First-principles data

baddeleyite-type hafnium oxide, Ru dopant on a Hf site, charge +2, spin 1, about C1 symmetry, nucleus: O with 1 Ru at 1.91 Å and 2 Hf at 2.19 Å, 1.91 Å from the atom with the most spin; DD-PBE0 on HSE06 geometries; isotropic hyperfine parameter a for ¹⁷O: -8.00 MHz; b(¹⁷O) in A∥ = a + 2b: -14.1 MHz; quadrupolar coupling constant χ of oxygen-17: -6.38 MHz; Voronoi spin population of the atom: 0.216 electrons
low quartz (silica), H–vacancy complex (H(i)–V(Si)), charge 0, spin 1/2, about C1 symmetry, nucleus: O with 2 Si at 1.69 to 1.70 Å, part of the defect, 2.9 Å from the atom with the most spin; DD-PBE0 on HSE06 geometries; isotropic hyperfine parameter a for ¹⁷O: 0.68 MHz; b(¹⁷O) in A∥ = a + 2b: -0.34 MHz; quadrupolar coupling constant χ of oxygen-17: -7.94 MHz; Voronoi spin population of the atom: -0.001 electrons